Simulation summary

Formula	Space group	System	Functional	Remark	Result
W(110) (clean surface)	-	HfCl4 adsorbed on a full inhibitor layer of acetylacetone (enol) (bound by Hacac → C5H7O2* + ½ H2; 2.7 per nm²), 1.48 nm² supercell	r2SCAN+rVV10	not checked against measurements	adsorption energy for molecular (undissociated) adsorption, negative if favorable -0.41 eV
Y/Nb co-substituted ZrO2 (monoclinic, P21/c) with cation fractions of 3.12% and 3.12%, respectively	-	0 GPa, Zr30YNbO64 quasirandom supercell, single configuration	LDA	not checked against measurements	tr(ε∞)/3 5.33
gas-phase dissociative ionization e⁻ + Ni(OH)(acac) → Ni(acac)⁺ + OH + 2 e⁻	-	acac: acetylacetonato	PBE0-D3(BJ)//ωB97X-D3(BJ)	not checked against measurements	minimum energy thermochemically required for the reaction at 0 K 10.65 eV
tetragonal BaTiO3	P4mm	Ru on Ba's site	r2SCAN	the perfect host is probably unstable at 0 K	d_min(Ru–O), q = +1 1.91 angstrom; off-centre displacement of the Ru atom at charge +1 1.03 angstrom; d_min(Ru–O), q = 0 1.98 angstrom; off-centre displacement of the Ru atom at charge 0 1.06 angstrom; d_min(Ru–O), q = -1 2.04 angstrom; off-centre displacement of the Ru atom at charge -1 1.55 angstrom
amorphous Al2O3 with 7.2 OH per nm², carrying the product of MoCl5 → MoCl4* + Cl* (with one of the surface's O pulled off it and onto the Mo in the product's settled form, so that the unit has no bond to the surface)	-	H2 adsorbed, 1.11 nm² supercell	transition-state theory on optB88-vdW//r2SCAN+rVV10	not checked against measurements; one patch of a glass that a learned potential made; the precursor's own reaction is doubtful; the slab has a lower form	log10[k_des,mol (s⁻¹)] at 150 °C 12.0; log10[k_des,mol (s⁻¹)] at 250 °C 12.0; log10[k_des,mol (s⁻¹)] at 350 °C 12.0; log10[k_des,mol (s⁻¹)] at 450 °C 11.9
cation–anion codoped Pca2₁ Hf0.5Zr0.5O2 (Al on 12.5% of cation sites, F on 6.25% of anion sites)	-	0 GPa, Hf14Zr14Al4O60F4 quasirandom supercell, single configuration	PBEsol	not checked against measurements; a more distorted form of the stress-free polar phase is lower	cell parameter a 5.260 angstrom; cell parameter b 4.988 angstrom; lattice constant c 5.050 angstrom
conversion of [SiF3(OH)(H2O)2] to [SiF4(H2O)2] in water with uptake of HF and release of H2O	-	-	PBE0-D3(BJ)/SMD//B3LYP-D4 with 12 explicit outer waters	not checked against measurements, and ωB97M-V/SMD's mean absolute error on binding constants is 1.8 log units	base-10 logarithm of the equilibrium constant at 25 °C 5.7
anatase TiO2 co-doped with 2 Sc and 1 W on Ti sites per 8 formula units	-	most favorable arrangement found, no external stress	HSE06 on r2SCAN+rVV10 geometries	the same calculation in r2SCAN+rVV10 missed its lab check; these methods wrongly put other TiO2 phases below rutile	E − E_rutile -78.2 meV per formula unit
Ru(0001) (clean surface)	-	Hf(NO3)4 adsorbed on a full inhibitor layer of bis(dimethylamino)dimethylsilane (bound by SiMe2(NMe2)2 → SiC6H17N2* + ½ H2; 1.9 per nm²), 1.57 nm² supercell	optB88-vdW//r2SCAN+rVV10	not checked against measurements; the inhibitors move aside, over an unknown barrier	adsorption energy for molecular (undissociated) adsorption, negative if favorable -2.65 eV
wurtzite-type AlN with magnesium substituted on 8.33% and silicon on 8.33% of the cation sites	-	film orientation (0001), +3% biaxial strain, Al40Mg4Si4N48 simulation cell, one quasi-random structure	r2SCAN+rVV10	not checked against measurements	cell parameter a 3.202 angstrom; lattice constant c 4.886 angstrom
wurtzite GaN	-	Ga-on-N antisite defect, most stable configuration of each charge state	r2SCAN	not checked against measurements	ε(+1/0) − Ev 1.58 eV; d(ET − EV)/dp, +1/0 level 2 meV/GPa; pressure coefficient of EC − ε(+1/0) 33 meV/GPa
gas-phase reaction SiMe3(NMe2) → SiHMe3 + MeN=CH2	-	-	transition-state theory on CCSD(T)//PBE0-D3(BJ)	not checked against measurements	decadic logarithm of k∞ in s⁻¹ at a temperature of 200 °C -25.3; decadic logarithm of k∞ in s⁻¹ at a temperature of 300 °C -18.6; decadic logarithm of k∞ in s⁻¹ at a temperature of 400 °C -13.9
freestanding 2H-phase WSe2 monolayer with one Se atom replaced by Cl under 4% in-plane biaxial tension	-	-	r2SCAN+rVV10	a shallow level, mostly set by the cell's size; depends on the cell's size; such values missed their lab check	ε(+1/0) − Ev 0.71 eV; Ec − ε(+1/0) 0.40 eV; defect level ε(+1/0) with respect to the vacuum level -4.69 eV
the fourth intermediate in the aqueous cleavage of the Si-O bond of Si(OH)3-OSn(OH)3 (a cluster model of a silicate of Sn) by H3PO4	-	3 further explicit waters, etchant at 1 mol/L, associative path; at this point: adduct	ωB97M-V/SMD//B3LYP-D4	-	Wiberg bond index of the Si–O bond to the leaving group 0.38; IAO charge on the central Si atom 1.88 e; IAO charge q(O) of the leaving atom -0.83 e
gas-phase reaction BH2(NEt2) → BH + HNEt2	-	-	CCSD(T)//PBE0-D3(BJ)	not checked against measurements	reaction enthalpy at 298 K 487.4 kJ/mol
NiSi2	-	A step (close-packed, with a square microfacet) on the (111) surface, fluorite structure, unreconstructed, terrace ending in a whole Si-Ni-Si layer, one layer high, from the vicinal (335) surface with terraces 12.1 Å wide, second lowest-energy edge termination in PBEsol at midway chemical potentials, whose least coordinated atom is Si with 5 neighbours, with 1 more Si atom per period than the crystal and its terraces would have	RPBE on rescaled PBEsol geometries	rough, as it depends on the slab's thickness; such dipoles came out smaller than the few measured ones	step dipole per period along the edge (positive values lower the work function) -0.089 D
gaseous GeMe	-	name: methylgermanium	binary-encounter-Bethe (BEB) theory on Hartree-Fock orbitals with an ωB97M-V threshold	not checked against measurements	total electron impact ionisation cross-section at 50 eV 7.50 Å²; total electron impact ionisation cross-section at 70 eV 7.38 Å²; total electron impact ionisation cross-section at 100 eV 6.77 Å²; total electron impact ionisation cross-section at 200 eV 4.96 Å²; total electron impact ionisation cross-section at 500 eV 2.74 Å²; total electron impact ionisation cross-section at 1000 eV 1.62 Å²
Mo(NH2)I2 adsorbed on Mo/N-terminated β-Mo2N(001)	-	-	rev-vdW-DF2	this method missed its lab check; the program warned about an electronic state	formation energy ΔEf with respect to solid molybdenum and gaseous HI, NH3 and H2 -4.52 eV
amorphous In-Ga-Zn-O (In:Ga:Zn = 3:1:1)	-	Ga atom (bonded to 4 O at 1.83 to 1.90 Å), defect-free, melt-quenched sample 4	HSE06 on r2SCAN geometries	such values missed their lab check; a learned potential made the glass; the sign means little, as η is near 1	C_Q(⁷¹Ga) -13.5 MHz
isolated Mo⁰–Ba⁰ atom pair	-	lowest electronic state found, head-on collision, vs. center-of-mass energy	scalar-relativistic Hartree-Fock	not checked against measurements	minimum interatomic separation R_min in a collision at 3000 eV 0.514 angstrom
zincblende GaAs	-	Au interstitial	G₀W₀@r2SCAN + r2SCAN relaxation energies	a lower state may be missing; spin-orbit coupling matters here, and is left out; less sure for a partly filled d or f shell; not converged with the cell's size; not checked against measurements	ε(+1/-1) − Ev 1.28 eV
polar orthorhombic (Pca21) Hf0.5Zr0.5O2 with Lu on 3.12% of the cation sites and Ta on 3.12% of the cation sites	-	stress-free, one quasi-random Hf15Zr15LuTaO64 cell, uniform polarization reversal with the polar and spacer layers swapping roles	r2SCAN+rVV10	-	average anion displacement during polarization switching, measured against the cations 0.572 angstrom; effective anion charge averaged over the switching path -1.96 e
isolated Cr⁰–Mn⁰ atom pair	-	energies in the center-of-mass system, classical scattering by the repulsive branch of the lowest state identified	scalar-relativistic PBE0	not checked against measurements	elastic momentum-transfer cross section Qm at 100 eV 2.77 Å²; elastic momentum-transfer cross section Qm at 300 eV 1.76 Å²; elastic momentum-transfer cross section Qm at 1000 eV 0.987 Å²; elastic momentum-transfer cross section Qm at 3000 eV 0.510 Å²
H adatom on free-standing phosphorene	-	-	rev-vdW-DF2	not checked against measurements	formation energy of the neutral defect relative to gas-phase H2 0.90 eV